Simulation summary

| formula | case | functional | remark | log10 of the uptake selectivity for Cu(111) over Si<sub>3</sub>N<sub>4</sub> (ratio of rates) at 150 °C | log10 of the uptake selectivity for Cu(111) over Si<sub>3</sub>N<sub>4</sub> (ratio of rates) at 250 °C | log10 of the uptake selectivity for Cu(111) over Si<sub>3</sub>N<sub>4</sub> (ratio of rates) at 350 °C |
|---|---|---|---|---|---|---|
| Cu(111) (bare) against a-Si<sub>3</sub>N<sub>4</sub> terminated by NH<sub>2</sub> at 4.3 per nm² and NH at 4.3 per nm² | initial uptake of tris(acetylacetonato)rhodium with no inhibitor, under 10 Pa of precursor | transition-state theory on optB88-vdW//r2SCAN+rVV10 (no better than guessing on published processes) | r2SCAN+rVV10 missed its lab check on sticking probabilities; first steps on ideal surfaces, not a film's selectivity; one patch of a glass that a learned potential made; the slab has a lower form; this approach missed its lab check on selectivity; uptake on Cu(111) may be too high; uptake on Si3N4 may be too low | 3.6 | 2.7 | 2.3 |